First-principles data

Sc2CI (space group #194)
functional: r2SCAN meta-GGA
ρ(300 K): 67 μΩ-cm

Sc2CO (space group #123)
functional: DFT (PBEsol)
ρ(300 K): 15 μΩ-cm

ZrNi2Al5 (space group #139)
functional: DFT (PBEsol)
ρ(300 K): 14 μΩ-cm

LiYSb2 (space group #129)
functional: DFT (PBEsol)
ρ(300 K): 25 μΩ-cm

BaNi2Zn3Al6 (space group #191)
functional: DFT (PBEsol)
ρ(300 K): 23 μΩ-cm

Ni2Ga3 (space group #164)
functional: DFT (PBEsol)
ρ(300 K): 7 μΩ-cm

SrPt2Zn3 (space group #191)
functional: DFT (PBEsol)
ρ(300 K): 11 μΩ-cm

Sc2NS (space group R-3m)
functional: r2SCAN meta-GGA
ρ(300 K): 26 μΩ-cm

SrRhH2 (space group #123)
functional: r2SCAN meta-GGA
ρ(300 K): 4 μΩ-cm

CrB-type TaB
functional: r2SCAN meta-GGA
ρ(300 K): 9 μΩ-cm
experiment: resistivity = 100 μΩ cm (orthorhombic, 298 K)

BaPd2P2 (space group P4/mmm)
functional: DFT (PBEsol)
ρ(300 K): 22 μΩ-cm

YbZnAlH (space group #129)
functional: DFT (PBEsol)
ρ(300 K): 13 μΩ-cm